Computed values

r2SCAN+rVV10 predicts that monoclinic MgAu4Bi5 (C2/m) has an ε″ (interband, 3 eV) of 15 and an ε″ (interband, 5 eV) of 5.6.
DFT (r2SCAN) predicts that orthorhombic AgNb3O8 (Ibam) has an electron effective mass mn* (density of states) of 3.0 m0, an effective density of states in the conduction band at 300 K of 1.3e+20 per cm³, an energy separation to the next conduction band of 0.68 eV, a mh of 4.0 m0, a mdh* of 5.7 m0 and a NV (300 K) of 3.4e+20 per cm³.
DFT (r2SCAN) predicts that trigonal RbYMo2O8 (P-3m1) has a principal component of the electric field gradient at the molybdenum site of 1.24 ×10²¹ V/m², an asymmetry parameter η of the Mo EFG tensor of 0.00, a size of the Mo NMR quadrupolar coupling CQ of 0.659 MHz and a highest ν_NQR(Mo) of 0.198 MHz.
DFT (r2SCAN) gives tetragonal MnFeAl2 (I4/mmm) a log-log slope of magnetic moment versus volume of 0.91 and a bulk modulus −V(∂P/∂V) of 119 GPa.